{"compound": "ordered Cd0.2Zn0.8O", "space_group": "No. 36", "method": "r²SCAN", "calculated smallest direct band-gap energy Eg,dir [eV]": 0.89}
{"compound": "NiPSb", "space_group": "No. 9", "method": "HSE06", "calculated smallest direct band-gap energy Eg,dir [eV]": 1.24, "calculated Eg (with SOC) [eV]": 1.02}
{"compound": "Ru3S5F2", "space_group": "Cmcm", "method": "r²SCAN+rVV10", "calculated smallest direct band-gap energy Eg,dir [eV]": 0.67}
{"compound": "LaNO2Tc", "space_group": "No. 33", "method": "HSE06", "calculated smallest direct band-gap energy Eg,dir [eV]": 1.65, "mass density [g/cm^3]": 7.52}
{"compound": "Tl2UO6 (thallium uranium oxide)", "space_group": "No. 150", "method": "HSE06", "calculated smallest direct band-gap energy Eg,dir [eV]": 2.74}
{"compound": "Al2Sn2O5 (aluminum tin oxide)", "space_group": "No. 2", "method": "r²SCAN+rVV10", "calculated smallest direct band-gap energy Eg,dir [eV]": 1.57}
{"compound": "CMgN2Zr2", "space_group": "No. 160", "method": "HSE06", "calculated smallest direct band-gap energy Eg,dir [eV]": 2.00}
{"compound": "AsKO6Te", "space_group": "No. 149", "method": "HSE06", "calculated smallest direct band-gap energy Eg,dir [eV]": 5.17}
{"compound": "AuGaHfO3 (gold gallium hafnium oxide)", "space_group": "No. 61", "method": "r²SCAN", "calculated smallest direct band-gap energy Eg,dir [eV]": 0.67}
{"compound": "Ba2GaO6Sb", "space_group": "No. 225", "method": "r²SCAN", "calculated smallest direct band-gap energy Eg,dir [eV]": 1.15}
{"compound": "BaO (barium oxide)", "space_group": "No. 194", "method": "r²SCAN", "calculated smallest direct band-gap energy Eg,dir [eV]": 2.53, "experimental value": "BaO (NaCl type, Fm-3m): smallest direct gap 3.98 eV (single crystal, 2 K, direct gap at X point)"}
{"compound": "RuTaO4 (ruthenium tantalum oxide)", "space_group": "No. 109", "method": "HSE06", "calculated smallest direct band-gap energy Eg,dir [eV]": 1.72}
{"compound": "AgS (silver sulfide)", "space_group": "No. 64", "method": "r²SCAN+rVV10", "calculated smallest direct band-gap energy Eg,dir [eV]": 1.64}
{"compound": "Gd3RuO6 (gadolinium ruthenium oxide)", "space_group": "No. 14", "method": "HSE06", "calculated smallest direct band-gap energy Eg,dir [eV]": 2.14}
{"compound": "ScIrO4 (scandium iridium oxide)", "space_group": "No. 14", "method": "HSE06", "calculated smallest direct band-gap energy Eg,dir [eV]": 1.34}
{"compound": "CuO6S2Sr", "space_group": "No. 2", "method": "HSE06", "calculated smallest direct band-gap energy Eg,dir [eV]": 2.03, "mass density [g/cm^3]": 3.64}